Computed values

Q: What does DFT-r2SCAN give for the CaCd2P2 (0001) surface (P-3m1, no. 164)?
A: The ionization potential is 4.11 eV.

Task: estimate the DFT-r2SCAN result for ZnSn3Nb2O9 (Cm, no. 8).
Answer: computed energy band gap 1.89 eV